According to Ziman's formula (on r²SCAN's electron-phonon coupling, with PBEsol's spin-orbit correction), ordered Hf$_{0.2}$Zr$_{0.8}$N (I4/m) has a temperature coefficient of the phonon-limited resistivity at room temperature (r2SCAN, with any spin-orbit correction) of 0.419 % per K.

According to r²SCAN, K2BaSnTe4 (I-42m) has a bulk modulus K of 18 GPa.

According to HSE, Ag$_{2}$MgSnSe$_{4}$ (P$\bar{4}$2m) has a theoretical E$_{gap}$ of 0.92 eV.

According to HSE06+D3, PbGe$_{2}$I$_{6}$ (P$\bar{3}$1m) has a theoretical E$_{g}$^dir of 2.58 eV, a theoretical E$_{g}$^SOC of 2.15 eV, a mass per unit volume of 5.68 g/cm^3 and a ΔE vs. competing phases of 9 meV per atom.